Compound & Symmetry & System & Functional & Remark & Result & experiment \\
\hline
Ge3S2I2 & C2/m & sheet, 2 layers & HISS+SOC & doubtful: the result may have an error that comes from the set-up or the analysis & electron effective mass m* 0.17 m0 & - \\
InAl$_5$N$_5$P & P3m1, no. 156 & neutral interstitial oxygen (O$_{\mathrm{i}}$), periodic cell with 48 atoms & r²SCAN+D3(BJ) & - & density of states N(E) averaged over approximately E$_F$ ± 0.4 eV 0.042 states/eV per atom & - \\
Sc$_4$Pd$_4$SnPb & P4/m, no. 83 & - & PBEsol & - & bulk modulus B$_0$ 110 GPa & - \\
RbScGeBr$_6$ & P312, no. 149 & indium-on-scandium substitution (In$_{\mathrm{Sc}}$), site fraction 1/6 & PBEsol & - & substitutional energy 3.7 eV & - \\
TlC$_4$O$_2$F$_2$ & P-1, no. 2 & phosphorus-on-oxygen substitution (P$_{\mathrm{O}}$) (site 2 of 2), x_P = 12.5% & MS-PBEl & - & M$_{tot}$ per cell 1 μB; highest spin magnetic moment among all atomic sites 0.305 μB & - \\
ScPdGa$_4$ & P2$_1$/m, no. 11 & neutral palladium antisite on the gallium site (Pd$_{\mathrm{Ga}}$) (6-fold site), periodic cell with 24 atoms & r²SCAN+SOC & - & density of states N(E) averaged over approximately E$_F$ ± 0.4 eV 0.317 states/eV per atom & - \\
LaZnPO(100) surface & P4/nmm, no. 129 & 8.0 Å slab & r²SCAN+rVV10 & - & calculated energy band gap 1.5 eV & bulk LaZnPO (P4/nmm): band gap 1.5 eV (approximate) \\
MoIn$_2$SbO$_8$ & Cmmm, no. 65 & neutral oxygen vacancy (V$_{\mathrm{O}}$) (next to 2 In and 1 Sb), periodic cell with 24 atoms & r²SCAN & not the ground state & mean radial displacement of the defect's first coordination shell (positive outward) 0.016 Å; maximum host-atom displacement Δr$_{max}$ 0.128 Å & - \\